DFT results

Task: estimate the r2SCAN meta-GGA result for Hf4Al2Si3Ge [Cm, No. 8].
Answer: average distance from Si to its 9 nearest neighbors 2.678 angstrom and average distance from Ge to its 9 nearest neighbors 2.700 angstrom

Task: estimate the r2SCAN meta-GGA result for Zr2Ta2SiGe [Cmcm].
Answer: average distance from Si to its 9 nearest neighbors 2.782 angstrom